{"formula": "tetragonal TiBaO3", "case": "interstitial Zn", "xc": "DD-RSH-CAM", "remark": "the perfect host is probably unstable at 0 K", "distance from the Zn atom to its nearest neighbour, O (charge +2) [Å]": 1.95, "distance from the Zn atom to its nearest neighbour, O (charge +1) [Å]": 1.94}